Crystal & Symmetry & Functional & Remark & CBM effective mass [mₑ] \\
\hline
LiK$_2$AgO$_2$ & I4/mmm, tetragonal & hybrid DFT (HSE06) & - & 1.13 \\
MgZn5S2Te4 & P3m1 & DFT (PBEsol) & - & 0.12 \\
SnV$_2$O$_6$ & C2/c, monoclinic & hybrid DFT (HSE06) & doubtful & 1.36 \\
BaSrCa2O2S2 & P3m1 & DFT (PBEsol) & - & 0.37 \\
Ca2SnTe3 & P-3m1 & DFT (r2SCAN) & doubtful & 0.26 \\
Hg2SiS4 & I-42m & r2SCAN+SOC & - & 0.21 \\
Cs$_2$HgPo$_2$ & C2/m, monoclinic & EV93 & - & 0.31 \\
GaB$_3$N$_4$ & P$\bar{4}$3m, cubic & hybrid DFT (HSE06) & - & 0.46 \\
Li$_2$HF & C2/m, monoclinic & DFT (LDA) & - & 0.71 \\
NiS$_6$F$_2$ & C2/m, monoclinic & optB88-vdW & - & 1.22 \\
RbKAuBi & P21/m & DFT (LDA) & - & 0.31 \\
CsNaCd$_2$As$_2$ & P$\bar{3}$m1, trigonal & TASK & - & 0.09 \\
Na$_2$Al$_2$S$_3$Se & C2, monoclinic & MGGAC & - & 0.39 \\
Cs$_2$CaGeCl$_6$ & Fm$\bar{3}$m, cubic & DFT (PBEsol) & - & 0.53 \\
CsPdI3 & C2/m & DFT (PBEsol) & doubtful & 2.00 \\
SrLiAuGeS$_2$Se$_2$ & P1, triclinic & DFT (r2SCAN) & - & 0.43 \\
Ra$_2$SrCaBr$_8$ & C2/m, monoclinic & r2SCAN+D4 & - & 0.32 \\
Ba2BiI & R-3m & SG4 & - & 0.35 \\
Rb$_3$SeO$_4$H & P$\bar{4}$3m, cubic & SG4 & - & 1.32 \\
YAlTe$_3$ & P2$_1$/m, monoclinic & DFT (PBEsol) & doubtful & 0.39 \\
zinc metasilicate & R3c, rhombohedral & DFT (r2SCAN) & - & 0.34 \\
ZrTi$_3$S$_8$ & R$\bar{3}$m, rhombohedral & GFN1-xTB (tight binding) & doubtful: the gap is so narrow that the bands may be inverted & 1.34 \\
Zr$_2$SnS$_6$ & C2/m, monoclinic & TASK & - & 0.63 \\
NaCuInGaTe$_4$ & I$\bar{4}$, tetragonal & DFT (PBEsol) & - & 0.06 \\